Simulation summary

compound  space group  system  functional  remark  electron effective mass [electron masses]  expt.
BiSbSe₃  -  2D sheet, under an in-plane biaxial strain of +2.25%  DFT (PBE)  -  0.11  -
Nb2O5  Pmmn  +0.75% biaxial strain in the (010) plane  DFT (r2SCAN)  -  0.71  Nb2O5 (α): electron mass 4 m_e (oxygen-deficient, n-type, Seebeck effect)
orthorhombic Li₄TiO₄  Cmcm  -  GLLB-SC  doubtful: the k-points may have missed a band edge, or a crossing of bands  4.90  -
tetragonal ordered Rb₀.₅K₀.₅Br₀.₅I₀.₅  P4/mmm  biaxially strained by +2.4% in the (001) plane  DFT (r2SCAN)  -  0.38  -
β-quartz GeO₂  P6₂22  -  DFT (PBE)  -  0.37  -
tetragonal ZrMoO₅  I4mm  -  rev-vdW-DF2  doubtful  0.44  -
monoclinic MgPb₄Se₃Te₂  Cm  +2.25% [100]/[010] shear strain  DFT (PBE)  -  0.20  -
orthorhombic ordered Sn₀.₅Si₀.₂₅Ge₀.₂₅O₂  Cmmm  at 2 gigapascals  DFT (r2SCAN)  -  0.26  -
orthorhombic SrPbTi₂O₆  Pmm2  biaxially strained by -0.75% in the (010) plane  DFT (PBEsol)  doubtful  0.65  -
tetragonal ordered Ba₀.₅Sr₀.₅TiO₃  P4mm  biaxially strained by +1.5% in the (001) plane  rSCAN  -  0.65  -
rhombohedral GaAlO₃  R3c  -  DFT (PBE)  -  0.35  -
orthorhombic AgLiTa₂O₆  Cmmm  at 6 gigapascals  DFT (PBE)  -  0.41  -
trigonal Hf₂ZrS₃Se₃  P3m1  biaxially strained by +1.5% in the (0001) plane  r2SCAN+D3(BJ)  -  0.55  -
monoclinic ordered Hf₀.₅Zr₀.₅GeO₄  C2/m  -  DFT (PBE)  -  0.34  -
alpha-alane (AlH₃)  -  -  DFT (r2SCAN)  -  0.33  -
monoclinic ordered Li₂Si₀.₅Ge₀.₅O₃  Cm  ε_[001] = +2.4%, uniaxial  DFT (PBEsol)  -  0.57  -
BaTiO3  Pm-3m  on the lattice of PbTiO3  DFT (r2SCAN)  -  0.60  unstrained BaTiO3 (P4mm): electron mass 6.5 m_e
ScAlBi2  R3m  -  DFT (PBE)  -  0.05  -
cubic K₃TeF  Pm3̄m  biaxially strained by -1.2% in the (001) plane  DFT (PBE)  -  0.28  -
tetragonal Sr₄As₂O  I4/mmm  -  DFT (PBE)  -  0.23  -
PbHgSe2  R3m  -  revPBE+D3(BJ)  -  0.94  -
trigonal Sc₂GeSb₂Se₇  P3̄m1  biaxially strained by +1.5% in the (0001) plane  rev-vdW-DF2  -  0.26  -
GeSi7C8  P3m1  +1% uniaxial strain along [0001]  rVV10  -  0.37  -
trigonal YGaN₂  P3m1  -  SCAN  -  0.15  -
monoclinic ordered Zr₀.₅Ti₀.₅O₂  Pc  -  PBEsol+U  -  1.71  -
trigonal Hf₃S₄Se₂  P3m1  -  optB86b-vdW  -  0.54  -
trigonal BaSb₂O₆  P3̄1m  -  DFT (PBEsol)  -  0.42  -
orthorhombic SnGe₂O₆  C222  -  DFT (PBE)  -  0.38  -
Li2TaNbO6  R-3  -  DFT (PBE)  -  0.63  -
orthorhombic tridymite (SiO2)  C2221  -  PBE+U  -  2.73  SiO2 (amorphous): electron mass 0.5 m_e (film, tunnelling effective mass, thermally grown thin oxide, Fowler-Nordheim tunnelling)
rhombohedral ScAlO₃  R32  -  DFT-LDA  doubtful  1.79  -
RbKH4N2  Pm  +1.5% uniaxial strain along [100], other dimensions held  DFT (PBEsol)  -  0.41  -